PBEsol+U+V predicts that Cs2MnCl5 in P4/mmm, no. 123 (element: Mn) has a mean U_LR of 5.82 eV, an average metal–ligand intersite Hubbard V from linear response of 0.24 eV and a fraction of d character at the top of the valence band in PBEsol+U+V of 3 %.